Compound & Space group & System & Method & Remark & Result \\
\hline
monoclinic ordered Ga1.5Al0.5NAs & Cm & using the Ga3AlN2P2 cell parameters & r²SCAN & - & density of electronic states g(E) within roughly 0.2 eV on either side of the Fermi level 0.028 states/eV per atom \\
TiRu5Si4 & P4/mmm & - & HSE06 & - & density of electronic states g(E) within roughly 0.2 eV on either side of the Fermi level 0.087 states/eV per atom \\
tetragonal Ba2PtCuN & P4/mmm & - & PBEsol+SOC & - & density of electronic states g(E) within roughly 0.2 eV on either side of the Fermi level 0.413 states/eV per atom \\
SrYO4 & Cm & - & PBEsol+SOC & doubtful: a missing or small moment may come from starting with too little spin, or none & density of electronic states g(E) within roughly 0.2 eV on either side of the Fermi level 0.977 states/eV per atom \\
tetragonal BaSc2O2 & I4/mmm & - & BLYP & - & density of electronic states g(E) within roughly 0.2 eV on either side of the Fermi level 0.491 states/eV per atom; modulus of rigidity (Hill average) 19.48 GPa; Young's modulus (Voigt–Reuss–Hill average) 50.14 GPa; C11 95.39 GPa; C12 18.66 GPa; C13 24.41 GPa \\
tetragonal VRh2Pd & P4/mmm & - & PBEsol+SOC & doubtful: the average over energy may be far from the value at the Fermi level itself, and can even change the other way & density of electronic states g(E) within roughly 0.2 eV on either side of the Fermi level 1.006 states/eV per atom \\
monoclinic PtAl7 & P2/m & - & WC & - & density of electronic states g(E) within roughly 0.2 eV on either side of the Fermi level 0.368 states/eV per atom \\
ZnIr2Sn2 & P-3m1 & - & r²SCAN & - & density of electronic states g(E) within roughly 0.2 eV on either side of the Fermi level 0.359 states/eV per atom; direction-averaged ωp 5.466 eV; in-plane Drude plasma frequency 6.051 eV; intraband plasma frequency ωp (E ∥ c) 4.048 eV; ρ0λ averaged over transport directions 12.78 10⁻¹⁶ Ω m²; in-plane ρ0 × λ (⊥ c) 10.40 10⁻¹⁶ Ω m² \\
CrB-type NiB & - & - & LDA & - & density of electronic states g(E) within roughly 0.2 eV on either side of the Fermi level 0.276 states/eV per atom; Fermi velocity averaged over the Fermi surface 4.899 10⁵ m/s \\
tetragonal CdAg & I4_1/amd & - & HSE06 & - & density of electronic states g(E) within roughly 0.2 eV on either side of the Fermi level 0.247 states/eV per atom \\
orthorhombic VRh & Cmmm & +1.6% [001] uniaxial strain & GAM & - & density of electronic states g(E) within roughly 0.2 eV on either side of the Fermi level 1.052 states/eV per atom; Fermi velocity averaged over the Fermi surface 2.190 10⁵ m/s; ΔE vs. the undeformed cell 3.108 meV/atom; uniaxial normal stress (compression negative) 4.757 GPa \\
CrB-type NbB & Cmcm & (001) in-plane biaxial strain of -0.8% & r²SCAN & - & density of electronic states g(E) within roughly 0.2 eV on either side of the Fermi level 0.221 states/eV per atom; Fermi velocity averaged over the Fermi surface 6.250 10⁵ m/s; ΔE vs. the undeformed cell 2.730 meV/atom; mean biaxial stress (tension positive) -4.893 GPa \\
rutile-type IrO2 & - & - & r²SCAN & - & density of electronic states g(E) within roughly 0.2 eV on either side of the Fermi level 0.479 states/eV per atom \\
monoclinic LaY3Sb2Se2 & Pm & (100) in-plane biaxial strain of -1.5% & r²SCAN & - & density of electronic states g(E) within roughly 0.2 eV on either side of the Fermi level 0.397 states/eV per atom; ΔE vs. the undeformed cell 4.092 meV/atom; mean biaxial stress (tension positive) -1.571 GPa \\
rhombohedral ordered Si0.5Sn0.5 & R-3m & -1% [0001] uniaxial strain & OFR2 & - & density of electronic states g(E) within roughly 0.2 eV on either side of the Fermi level 0.204 states/eV per atom; ΔE vs. the undeformed cell 1.336 meV/atom; uniaxial normal stress (compression negative) -1.141 GPa \\
rhombohedral BaSrPdGa & R3m & under 2 GPa & vdW-DF2 & - & density of electronic states g(E) within roughly 0.2 eV on either side of the Fermi level 1.074 states/eV per atom; Fermi velocity averaged over the Fermi surface 2.967 10⁵ m/s \\
tetragonal Nb4CuGa & I422 & - & r²SCAN & - & density of electronic states g(E) within roughly 0.2 eV on either side of the Fermi level 0.754 states/eV per atom \\
rhombohedral YHf2 & R-3m & - & r²SCAN & - & density of electronic states g(E) within roughly 0.2 eV on either side of the Fermi level 1.092 states/eV per atom; Fermi velocity averaged over the Fermi surface 2.914 10⁵ m/s; direction-averaged ωp 3.364 eV; in-plane Drude plasma frequency 3.539 eV; ρ0λ averaged over transport directions 15.23 10⁻¹⁶ Ω m²; in-plane ρ0 × λ (⊥ c) 13.79 10⁻¹⁶ Ω m² \\
tetragonal LaTiCu2Ga & I-4m2 & using the LaTiIr2Ga cell parameters & HSE06 & - & density of electronic states g(E) within roughly 0.2 eV on either side of the Fermi level 0.591 states/eV per atom \\
hexagonal ordered BaZnSi0.5Ge0.5 & P-6m2 & - & mBEEF & - & density of electronic states g(E) within roughly 0.2 eV on either side of the Fermi level 0.206 states/eV per atom \\
rhombohedral Si5CGe4 & R3m & -1% [0001] uniaxial strain & PBEsol & - & density of electronic states g(E) within roughly 0.2 eV on either side of the Fermi level 0.090 states/eV per atom; ΔE vs. the undeformed cell 1.138 meV/atom; uniaxial normal stress (compression negative) -1.941 GPa \\
orthorhombic Ta5V & Cmmm & (010) in-plane biaxial strain of +1.5% & r²SCAN & - & density of electronic states g(E) within roughly 0.2 eV on either side of the Fermi level 1.396 states/eV per atom; ΔE vs. the undeformed cell 5.836 meV/atom; mean biaxial stress (tension positive) 3.364 GPa \\
HfTiRu2 & Fm-3m & +1.2% biaxial strain in the (001) plane & rSCAN & - & density of electronic states g(E) within roughly 0.2 eV on either side of the Fermi level 0.194 states/eV per atom \\
tetragonal ZrPt2 & I4/mmm & - & MS-B86bl & - & density of electronic states g(E) within roughly 0.2 eV on either side of the Fermi level 0.627 states/eV per atom; Fermi velocity averaged over the Fermi surface 3.661 10⁵ m/s \\
monoclinic Sr2Ag3Al & Cm & - & PBEsol & - & density of electronic states g(E) within roughly 0.2 eV on either side of the Fermi level 0.614 states/eV per atom; modulus of rigidity (Hill average) 18.69 GPa; Young's modulus (Voigt–Reuss–Hill average) 49.72 GPa; direction-averaged ωp 3.351 eV; ρ0λ averaged over transport directions 19.90 10⁻¹⁶ Ω m²; Voigt-Reuss-Hill Poisson ratio ν_VRH 0.330 \\
SnSiC & Cm & - & r²SCAN & - & density of electronic states g(E) within roughly 0.2 eV on either side of the Fermi level 0.244 states/eV per atom \\
orthorhombic Zr5Al & Cmmm & using the Zr5In cell parameters & SOGGA11 & doubtful: the average over energy may be far from the value at the Fermi level itself, and can even change the other way & density of electronic states g(E) within roughly 0.2 eV on either side of the Fermi level 1.214 states/eV per atom \\
rhombohedral Hf2V3Ag & R-3m & - & HSE06 & - & density of electronic states g(E) within roughly 0.2 eV on either side of the Fermi level 0.822 states/eV per atom \\
monoclinic AuGeAs2 & C2/m & - & r²SCAN+SOC & - & density of electronic states g(E) within roughly 0.2 eV on either side of the Fermi level 0.310 states/eV per atom; Fermi velocity averaged over the Fermi surface 9.105 10⁵ m/s \\
cubic InTe & Fm-3m & (111) in-plane biaxial strain of +1.2% & TM & - & density of electronic states g(E) within roughly 0.2 eV on either side of the Fermi level 0.477 states/eV per atom; Fermi velocity averaged over the Fermi surface 9.551 10⁵ m/s; ΔE vs. the undeformed cell 1.380 meV/atom; mean biaxial stress (tension positive) 0.579 GPa \\
rhombohedral Ta2MoN3 & R32 & - & LDA & - & density of electronic states g(E) within roughly 0.2 eV on either side of the Fermi level 0.391 states/eV per atom \\
Ta2CrIr & P4/mmm & -3.6% biaxial strain in the (001) plane, other dimensions held & LAK & - & density of electronic states g(E) within roughly 0.2 eV on either side of the Fermi level 0.599 states/eV per atom; Fermi velocity averaged over the Fermi surface 4.004 10⁵ m/s; ΔE vs. the undeformed cell 72.01 meV/atom; mean biaxial stress (tension positive) -21.36 GPa \\